DFT results

optB88-vdW gives a Ca2GePt2(100) slab (#43) (4.9 Å thin film) a density of states within about 0.2 eV of the Fermi energy of 0.511 states/eV per atom.
DFT (PBEsol) predicts that a film, in (100) orientation, of Mo4TaW4 (thickness t ≈ 10 Å (ordered-cell indices), Cr substitution at the outermost Mo sites) has a density of states within about 0.2 eV of the Fermi energy of 0.879 states/eV per atom, a spin polarization around the Fermi energy of -15.08 % and a largest atomic spin magnetic moment of 2.545 μB.
DFT (PBEsol) gives a FeMn4Ni5(110) slab (#12) (7.7 Å thin film) a density of states within about 0.2 eV of the Fermi energy of 0.711 states/eV per atom, a spin polarization around the Fermi energy of -31.63 % and a largest atomic spin magnetic moment of 3.805 μB.
r2SCAN meta-GGA predicts that an AgAl4(101) slab (#139) (8.5 Å thin film) (remark: doubtful) has a density of states within about 0.2 eV of the Fermi energy of 0.328 states/eV per atom.
DFT (PBEsol) gives a CsCl-type FeSi(110) slab (17.4 Å thin film) a density of states within about 0.2 eV of the Fermi energy of 0.329 states/eV per atom.
MS-B86bl predicts that the (010) surface of AgSn5 (Cmmm) (7.3 Å film) (remark: doubtful) has a density of states within about 0.2 eV of the Fermi energy of 0.632 states/eV per atom.
HSE06 hybrid DFT predicts that a Pd2SrZr(110) slab (#123) (4.8 Å thin film) (remark: doubtful) has a density of states within about 0.2 eV of the Fermi energy of 0.489 states/eV per atom.
BEEF-vdW predicts that a C2MoTi(10-10) slab (#166) (5.3 Å thin film) has a density of states within about 0.2 eV of the Fermi energy of 0.572 states/eV per atom.
HSE06 hybrid DFT predicts that an Al5Co4Nb(110) slab (#123) (4.0 Å thin film) (remark: doubtful) has a density of states within about 0.2 eV of the Fermi energy of 0.405 states/eV per atom.
r2SCAN meta-GGA predicts that a film, in (010) orientation, of Ca2CdPt2 (thickness ~9 Å, Ni replacing the outermost Pt atoms) has a density of states within about 0.2 eV of the Fermi energy of 0.422 states/eV per atom.
HSE06 hybrid DFT predicts that BiIn5 (#155) has a density of states within about 0.2 eV of the Fermi energy of 0.404 states/eV per atom.
HSE12s predicts that a (010) film of MgZrNi2 (about 10 Å thick (on the ordered crystal's own axes), with In for the outermost Mg) has a density of states within about 0.2 eV of the Fermi energy of 0.549 states/eV per atom.
r2SCAN meta-GGA gives an Al2CuPtRu2(110) slab (#123) (6.4 Å thin film) a density of states within about 0.2 eV of the Fermi energy of 1.024 states/eV per atom.
r2SCAN meta-GGA gives BaPdZn2 (#160) a density of states within about 0.2 eV of the Fermi energy of 0.556 states/eV per atom and a mean Fermi velocity ⟨vF⟩ of 5.421 10⁵ m/s.
r²SCAN+SOC predicts that the (0001) surface of Ir2In3 (P-3m1) (22.0 Å film) has a density of states within about 0.2 eV of the Fermi energy of 0.544 states/eV per atom.
BEEF-vdW gives AsTi2 (#139) a density of states within about 0.2 eV of the Fermi energy of 0.737 states/eV per atom.
r²SCAN+SOC gives Pd3S (#63) a density of states within about 0.2 eV of the Fermi energy of 0.349 states/eV per atom.
DFT (PBEsol) predicts that a Ca4In3(11-20) slab (#148) (14.5 Å thin film) has a density of states within about 0.2 eV of the Fermi energy of 0.809 states/eV per atom.
TM predicts that a CoGa2Mg(010) slab (#14) (3.6 Å thin film) (remark: doubtful: the average over energy may be far from the value at the Fermi level itself, and can even change the other way) has a density of states within about 0.2 eV of the Fermi energy of 0.524 states/eV per atom.
r2SCAN meta-GGA gives the (100) surface of TiPtAuCu (I-4m2) (5.8 Å film) a density of states within about 0.2 eV of the Fermi energy of 0.910 states/eV per atom.
r²SCAN+SOC predicts that a MoPt2(110) slab (#71) (9.0 Å thin film) has a density of states within about 0.2 eV of the Fermi energy of 0.656 states/eV per atom.
HSE03 predicts that an AuCo2Hf2(100) slab (#127) (10.4 Å thin film) has a density of states within about 0.2 eV of the Fermi energy of 0.815 states/eV per atom.
DFT (PBEsol) gives Sc2Si3 (Fdd2) a density of states within about 0.2 eV of the Fermi energy of 0.358 states/eV per atom.
r2SCAN meta-GGA predicts that a HfNTa(100) slab (#129) (6.5 Å thin film) has a density of states within about 0.2 eV of the Fermi energy of 0.644 states/eV per atom.